Computed values

[r2SCAN+U] Ca3MgMnO6 (space group R-3c), at 600 K: intragranular κ_lat along the a axis (grain size 100 nm) = 2.9 W/(m K), κL along b in a single 100 nm grain = 2.9 W/(m K), lattice contribution to the thermal conductivity along c within one grain of size 100 nm = 4.5 W/(m K)
[DFT-r2SCAN] HfZr2Pt4Sb4 (space group I-42m), at 300 K: intragranular κ_lat along the a axis (grain size 100 nm) = 4.2 W/(m K), κL along b in a single 100 nm grain = 4.2 W/(m K), lattice contribution to the thermal conductivity along c within one grain of size 100 nm = 3.9 W/(m K)
[r2SCAN+U] Co2InSnO6 (space group R3, rhombohedral), 600 K: intragranular κ_lat along the a axis (grain size 100 nm) = 4.0 W/(m K), κL along b in a single 100 nm grain = 4.0 W/(m K), lattice contribution to the thermal conductivity along c within one grain of size 100 nm = 3.7 W/(m K)
[DFT-r2SCAN] CaY4S7 (space group Cm), at 300 K: intragranular κ_lat along the a axis (grain size 100 nm) = 1.1 W/(m K), κL along b in a single 100 nm grain = 1.8 W/(m K), lattice contribution to the thermal conductivity along c within one grain of size 100 nm = 1.0 W/(m K)
[r2SCAN+U] ZnMn(CO3)2 (space group R-3, rhombohedral), 300 K: intragranular κ_lat along the a axis (grain size 100 nm) = 4.5 W/(m K), κL along b in a single 100 nm grain = 4.5 W/(m K), lattice contribution to the thermal conductivity along c within one grain of size 100 nm = 3.7 W/(m K)
[r2SCAN+U] Mn3SiO4F2 (space group Pnma), at 300 K: intragranular κ_lat along the a axis (grain size 100 nm) = 2.1 W/(m K), κL along b in a single 100 nm grain = 2.5 W/(m K), lattice contribution to the thermal conductivity along c within one grain of size 100 nm = 2.8 W/(m K)
[DFT-r2SCAN] TiAs2O7 (space group C2/c, monoclinic), 600 K: intragranular κ_lat along the a axis (grain size 100 nm) = 3.0 W/(m K), κL along b in a single 100 nm grain = 2.5 W/(m K), lattice contribution to the thermal conductivity along c within one grain of size 100 nm = 3.1 W/(m K)
[DFT-r2SCAN] α-Zr5Si4, 600 K (remark: metallic, and in good metals electrons carry most of the heat; by r2SCAN, their part is 8.9 W/(m K) at 300 K; the lattice part leaves out scattering by electrons, so may be too high): intragranular κ_lat along the a axis (grain size 100 nm) = 2.6 W/(m K), κL along b in a single 100 nm grain = 2.6 W/(m K), lattice contribution to the thermal conductivity along c within one grain of size 100 nm = 2.2 W/(m K)
[r2SCAN+U] BaCr(AsO4)2 (space group C2/m, monoclinic), 600 K: intragranular κ_lat along the a axis (grain size 100 nm) = 1.4 W/(m K), κL along b in a single 100 nm grain = 2.0 W/(m K), lattice contribution to the thermal conductivity along c within one grain of size 100 nm = 0.92 W/(m K)
[DFT-r2SCAN] Cu3O2F2 (space group P2_1/c, monoclinic), 300 K: intragranular κ_lat along the a axis (grain size 100 nm) = 3.4 W/(m K), κL along b in a single 100 nm grain = 2.7 W/(m K), lattice contribution to the thermal conductivity along c within one grain of size 100 nm = 2.4 W/(m K)
[DFT-r2SCAN] InHfSbO6 (space group P-31c, trigonal), 600 K: intragranular κ_lat along the a axis (grain size 100 nm) = 3.4 W/(m K), κL along b in a single 100 nm grain = 3.4 W/(m K), lattice contribution to the thermal conductivity along c within one grain of size 100 nm = 3.0 W/(m K)
[r2SCAN+rVV10] ZnIn2Te3S (space group P1, triclinic), 300 K: intragranular κ_lat along the a axis (grain size 100 nm) = 2.2 W/(m K), κL along b in a single 100 nm grain = 2.4 W/(m K), lattice contribution to the thermal conductivity along c within one grain of size 100 nm = 2.4 W/(m K)